Simulation summary

Calculations on neutral antisite molybdenum on the hafnium sublattice (Mo_{Hf}) in ordered Hf₀.₅Zr₀.₅Mo₂ [F-43m] (24-atom host supercell, chemical potentials taken from the elemental phases) with DFT-PBE yield a defect formation enthalpy ΔHf of 1.7 eV.

Calculations on a tungsten-for-tantalum substitution (W_{Ta}) (site 1 of 2) in ordered Ta₀.₈Nb₀.₂C [R-3m] (8.33% W doping) with DFT-PBE yield a density of electronic states g(E) within roughly 0.4 eV on either side of the Fermi level of 0.348 states/eV per atom.

Calculations on a neutral Si vacancy (site 6 of 6) in Ge3Si3C [Cm] (28-atom cell, from the pure elements) with PET-OMAD-S (machine-learned potential) yield a defect formation enthalpy ΔHf of 1.8 eV.

Calculations on the (001) surface of CdAl5 [P2/m] (21.6 Å film) with DFT-PBE yield a work function of 4.0 eV.

Calculations on a neutral Al vacancy (site 1 of 3) in Na3LiAl4O8 [C2] (32-atom cell) with DFT-HSE06 yield a theoretical width of the largest electronic gap close to EF of 3.347 eV, a theoretical energy of the lowest unoccupied state relative to the highest occupied state of 0.578 eV, a cell spin magnetic moment of 3 μB and a highest spin moment of any atom of 0.638 μB.

With DFT-r2SCAN, we obtain for a neutral vacancy on the manganese sublattice (V_{Mn}) in MnFe₂Ge [R-3m] (supercell size: 32 atoms) a density of electronic states g(E) within roughly 0.4 eV on either side of the Fermi level of 0.853 states/eV per atom, a degree of spin polarisation around EF of -32.98 %, a cell spin magnetic moment of 26.12 μB and a highest spin moment of any atom of 3.272 μB.

With SevenNet-l3i5 (machine-learned potential), we obtain for ordered Sn₀.₂₅Ge₀.₇₅Te₀.₁₂₅S₀.₁₂₅Se₀.₇₅ [Cm] (remark: doubtful: it includes the strain energy of another functional's geometry) an enthalpy of mixing ΔH_mix from the Pm end members SnGe₃SSe₃ and SnGe₃TeSe₃ of 0.350 meV per atom.

With PET-OMAD-S+D3(BJ) (machine-learned potential), we obtain for a boron-for-carbon substitution (B_{C}) (site 1 of 2) in 4H-silicon carbide (substituted fraction x = 1/16) a substitution energy of 2.1 eV.

With BLYP, we obtain for a two-dimensional (2D) nanosheet of GST124 (GeSb₂Te₄) (remark: doubtful) an electron affinity of 3.7 eV.

With MACE-MPA-0 (machine-learned potential), we obtain for Sb substituting for As (site 1 of 2) in Al5P3As2 [R3m] (1 in 6) a substitution energy of 1.0 eV.

With DFT-PBE, we obtain for the (1 0 0) surface of PtCu₂ [I4/mmm] (d_slab = 6.9 Å) (remark: doubtful: it includes the strain energy of another functional's geometry) a surface energy σ of 1.6 J m⁻².

Calculations on ordered Al₀.₁₂₅In₀.₆₂₅Ga₀.₂₅Te₀.₃₇₅Se₀.₆₂₅ [Pm] with MACE-MPA-0+D3(BJ) (machine-learned potential) yield an atomic volume of 30 Å³/atom.

With HSE06@PBE, we obtain for a two-dimensional (2D) nanosheet of ZrSnSSe₃ [Cm] (1-layer-thick film) a theoretical band gap Eg of 1.6 eV.

With DFT-PBEsol, we obtain for In₃GaAl₂Sb₆ [Cm] a lattice constant a of 14.86 Å, a lattice constant b of 4.484 Å, a lattice parameter c of 12.65 Å and a lattice parameter β (conventional cell) of 115.2 degrees.

With MACE-MPA-0 (machine-learned potential), we obtain for Nb₂WMo₂ [Fmm2] a ΔHf of 0.0 eV atom⁻¹.

With DFT-PBEsol, we obtain for Zr₃Si₃N₈ [R3] an atomic volume of 12 Å³/atom.